Computed values

Calculations on Na4TiSe4 [Pnma] (gap: HSE06, wavelength: 589, thickness: 500) with an independent-particle absorption spectrum with spin-orbit coupling (r²SCAN, with HSE06's shift) yield a calculated height of the onset of absorption above the band gap with spin-orbit coupling of 0.01 eV, a refractive index at 589 nm with spin-orbit coupling of 2.35 and a birefringence at 589 nm with spin-orbit coupling of 0.055.